{"formula": "TiNbO4", "sg": "Cmmm", "case": "(010) surface, 10.1 Å film", "xc": "DFT-PBE", "electronic density of states near the Fermi level (within about 0.2 eV) [states/eV per atom]": 0.565}
{"formula": "Ti₃Cr₃S", "sg": "Cm", "case": "(010)-oriented surface, 3.8 Å thin film", "xc": "DFT (LDA)", "remark": "doubtful", "electronic density of states near the Fermi level (within about 0.2 eV) [states/eV per atom]": 1.636}
{"formula": "B2 RhAl", "sg": "Pm-3m", "case": "(110) surface, 4.2 Å film", "xc": "DFT-r2SCAN", "electronic density of states near the Fermi level (within about 0.2 eV) [states/eV per atom]": 0.540}
{"formula": "fluorite-type CoSi2", "sg": "Fm-3m", "case": "(111) surface, 15.3 Å film", "xc": "DFT-PBEsol", "electronic density of states near the Fermi level (within about 0.2 eV) [states/eV per atom]": 0.467}
{"formula": "C40 vanadium disilicide", "sg": "P6₂22", "case": "(0001)-oriented surface, 4.2 Å thin film", "xc": "DFT (LDA)", "electronic density of states near the Fermi level (within about 0.2 eV) [states/eV per atom]": 0.798}
{"formula": "B2 RuAl", "sg": "Pm-3m", "xc": "WC", "electronic density of states near the Fermi level (within about 0.2 eV) [states/eV per atom]": 0.773, "mean carrier speed at the Fermi energy [10⁵ m/s]": 5.691}
{"formula": "1T-platinum ditelluride", "case": "(11-20)-oriented surface, 6.1 Å thin film", "xc": "DFT-PBEsol", "remark": "doubtful", "electronic density of states near the Fermi level (within about 0.2 eV) [states/eV per atom]": 0.472}
{"formula": "GdYGe₂", "sg": "Amm2", "xc": "DFT-r2SCAN", "electronic density of states near the Fermi level (within about 0.2 eV) [states/eV per atom]": 0.498, "mean carrier speed at the Fermi energy [10⁵ m/s]": 4.473, "spin polarization around the Fermi energy [%]": -7.70, "maximum spin magnetic moment on a single atom [μB]": 7.132}
{"formula": "SrCd", "case": "(110) film, about 11 Å thick", "xc": "LDA (VWN)", "electronic density of states near the Fermi level (within about 0.2 eV) [states/eV per atom]": 0.902}
{"formula": "WMo₂", "sg": "P-3m1", "case": "(10-10)-oriented surface, 11.5 Å thin film", "xc": "DFT (LDA)", "electronic density of states near the Fermi level (within about 0.2 eV) [states/eV per atom]": 0.693}
{"formula": "WGeSi", "sg": "I4mm", "xc": "rSCAN", "electronic density of states near the Fermi level (within about 0.2 eV) [states/eV per atom]": 0.111}
{"formula": "titanium(III) oxybromide", "sg": "Pmmn", "case": "2D sheet, 1-layer-thick film", "xc": "rev-vdW-DF2", "electronic density of states near the Fermi level (within about 0.2 eV) [states/eV per atom]": 0.533}
{"formula": "AuCuSn₂", "sg": "Imm2", "case": "(010)-oriented surface, 10.5 Å thin film", "xc": "DFT-PBE", "electronic density of states near the Fermi level (within about 0.2 eV) [states/eV per atom]": 0.515}
{"formula": "PtNiGeSi", "sg": "P2₁", "xc": "DFT-r2SCAN", "electronic density of states near the Fermi level (within about 0.2 eV) [states/eV per atom]": 0.395}
{"formula": "La₂Au₂SnAs", "sg": "P-6m2", "case": "(11-20)-oriented surface, 7.0 Å thin film", "xc": "DFT-PBEsol", "electronic density of states near the Fermi level (within about 0.2 eV) [states/eV per atom]": 0.441}
{"formula": "body-centered cubic elemental tantalum", "xc": "DFT-PBE", "electronic density of states near the Fermi level (within about 0.2 eV) [states/eV per atom]": 1.305, "mean carrier speed at the Fermi energy [10⁵ m/s]": 6.133}
{"formula": "1T-platinum(IV) selenide", "case": "2D sheet, 3 ML", "xc": "DFT (LDA)", "electronic density of states near the Fermi level (within about 0.2 eV) [states/eV per atom]": 0.267}
{"formula": "MgZnSe2", "sg": "P4/mmm", "xc": "DFT-PBEsol", "remark": "doubtful", "electronic density of states near the Fermi level (within about 0.2 eV) [states/eV per atom]": 0.156}
{"formula": "alpha-MoB2", "sg": "P6/mmm", "case": "(11-20) surface, 9.1 Å film", "xc": "DFT-r2SCAN", "electronic density of states near the Fermi level (within about 0.2 eV) [states/eV per atom]": 0.452}
{"formula": "W₃Ge₂Si₄", "sg": "Fmm2", "case": "(100)-oriented surface, 9.2 Å thin film", "xc": "optB86b-vdW", "electronic density of states near the Fermi level (within about 0.2 eV) [states/eV per atom]": 0.585}
{"formula": "ZrTiNbN₃", "sg": "P3m1", "case": "(11-20)-oriented surface, 6.2 Å thin film", "xc": "DFT-PBEsol", "electronic density of states near the Fermi level (within about 0.2 eV) [states/eV per atom]": 0.524}
{"formula": "PtPb", "case": "(10-10) film, about 11 Å thick", "xc": "DFT-PBEsol", "remark": "doubtful: the k-mesh, or the interpolation on it, may be too coarse", "electronic density of states near the Fermi level (within about 0.2 eV) [states/eV per atom]": 0.506}
{"formula": "TiW", "sg": "Cmmm", "case": "(100) surface, 9.4 Å film", "xc": "DFT-PBEsol", "electronic density of states near the Fermi level (within about 0.2 eV) [states/eV per atom]": 1.402}
{"formula": "VCrAs₂", "sg": "Pmc2₁", "xc": "DFT (LDA)", "electronic density of states near the Fermi level (within about 0.2 eV) [states/eV per atom]": 0.777}